compound	case	theory	remark	mean length of the bonds involved in the stretch [Å]
Q³ α-cristobalite SiO2(101) surface (4.9 SiOH nm⁻²)	band of the O-H stretch of OH bonded to Si (one mode per cell) at the reacting site after the step Sn-O-H* + HfCl4 → Sn-O-HfCl3* + HCl (earlier: SnCl4 binds at O-H and loses Cl as HCl, then H2O replaces the grafted group's Cl with OH, releasing HCl (three times)), A_cell = 1.6 nm²	rev-vdW-DF2	the product may have lower forms	0.973